First-principles data

According to r²SCAN, hexagonal ScBeSi (scandium beryllium silicide) [P6$_{3}$/mmc, #194] has a magnetic moment of 0.00 Bohr magnetons per atom.

According to r²SCAN, Co4AsP3 [Pm] has a magnetic moment of 0.15 Bohr magnetons per atom.

At the r²SCAN level, cubic Hf$_{3}$ZrBN$_{3}$ [Pm$\bar{3}$m, #221] shows a magnetic moment of 0.00 Bohr magnetons per atom.

At the r²SCAN level, monoclinic AgTeS [Cc, #9] shows a magnetic moment of 0.00 Bohr magnetons per atom.

At the HSE level, delafossite LaCuO2 [R-3m] shows a magnetic moment of 0.00 Bohr magnetons per atom.

At the r²SCAN level, rhombohedral BaCo$_{12}$B$_{6}$ (barium cobalt boride) [R$\bar{3}$m, #166] shows a magnetic moment of 0.54 Bohr magnetons per atom.

According to r2SCAN+rVV10, monoclinic WOCl$_{2}$ [C2/m, #12] has a magnetic moment of 0.00 Bohr magnetons per atom.

According to r²SCAN, trigonal Cs$_{3}$Li$_{5}$Ge$_{2}$ (cesium lithium germanide) [P$\bar{3}$m1, #164] has a magnetic moment of 0.00 Bohr magnetons per atom.